Formula	Space group	System	Functional	Remark	Result
LiSi3P3	Pmc21	-	DD-r2SCANH	-	computed bandgap energy 1.72 eV
HgCd3Te4	P-43m	-	DD-r2SCANH with spin-orbit coupling	-	minimum direct energy gap less the fundamental gap with the dielectric-dependent hybrid DD-r²SCANH 0.00 eV
Pb2BrClF2	P4mm	(110) surface	r2SCAN+rVV10	a learned potential puts a cut that couldn't be used 0.19 J/m² lower	EA (semi-local DFT) 3.45 eV; ionisation energy I at the semilocal level 6.83 eV
Y2TeS2	Immm	-	DD-r2SCANH with spin-orbit coupling	-	minimum direct energy gap less the fundamental gap with the dielectric-dependent hybrid DD-r²SCANH 0.33 eV
rhombohedral Zr4MoC5	R-3m	Br interstitial defect	r²SCAN	-	ΔM_tot of the cell on adding one Br atom 0.00 μB
tetragonal VNi12Ge3	P4/mmm	-	r²SCAN	-	compression modulus 220 GPa
rhombohedral RbBiS2	R-3m	-	r2SCAN+rVV10	-	net magnetic moment μ 0.00 μB/atom
cubic Dy4Sb3	I-43d	-	r²SCAN	4f moments left out	net magnetic moment μ 0.00 μB/atom
cubic CaFe3Ti4O12	Im-3	-	r2SCAN+U	-	E_f(V_O) at the surface 5.05 eV
Cu4ZrTe4	I-42m	-	HSE06	-	computed Eg^dir 2.22 eV; computed electronic band gap Eg with SOC included 1.89 eV
tetragonal CsAgSn3	I4mm	-	r2SCAN+rVV10	-	shear modulus of elasticity 18 GPa; Young's modulus (Y) 47 GPa
orthorhombic Mo3N2 (1 3 0)	Immm	-	r²SCAN	-	surface formation energy 1.72 J/m^2
spinel ZnCo2S4	-	neutral missing Zn atom, Zn-rich	r²SCAN	-	defect formation enthalpy ΔHf 3.06 eV
orthorhombic YGaSe3	Cmc2_1	-	rev-vdW-DF2	-	volume 27.5 A^3/atom
cubic K3SbTe3	P2_13	-	r2SCAN+rVV10	-	density ρ 3.78 g/cm3; energy relative to competing phases -56 meV atom⁻¹; cohesion energy 2.80 eV/atom
monoclinic indium niobate	-	-	the study of doping limits (r2SCAN, against HSE06's band edges)	-	upper limit of the Fermi level under n-type doping, measured down from the CBM 0.27 eV
hexagonal Nb3SbTe3	P6_3/m	-	r²SCAN	-	volume 26.1 A^3/atom
half-Heusler MgPdSb	-	-	r2SCAN+rVV10	-	formation energy -0.65 eV/atom
orthorhombic Y2GaAs (0 1 0)	Cmcm	-	RPBE	on the Y side of (010), with the saddle 0.86 eV below the gas	RPBE energy barrier for dissociative chemisorption of CO2(g) 0.00 eV
monoclinic Ag3PbP7	P2_1/m	-	a search for surface states (r2SCAN)	may differ on a face or cut of like energy; a narrow gap among heavy atoms, without spin-orbit coupling	computed in-gap extent of unoccupied surface states below the bulk CBM 0.65 eV; computed energy by which filled surface states extend into the bandgap 0.00 eV; computed total in-gap energy width of surface states 0.65 eV
tetragonal ordered MgSn0.5Ge0.5P2	I-4	-	HSE06	-	volume 23.5 A^3/atom
tetragonal Hf2TiN3	I4/mmm	-	r²SCAN	-	formation energy -1.90 eV/atom
Ba3Pt4Bi4	Immm	-	r²SCAN	-	density ρ 10.43 g/cm3; energy relative to competing phases 29 meV atom⁻¹; cohesion energy 4.22 eV/atom; DOS at EF 0.40 per eV per atom
hexagonal Sc3RhAl3Ge2 (10-10)	P-62m	-	r2SCAN+rVV10	-	surface formation energy 1.58 J/m^2